Within PBEsol+D3(BJ), SrTe3 (space group P-421m) is found to have a formation energy from the elements of -0.91 eV atom⁻¹.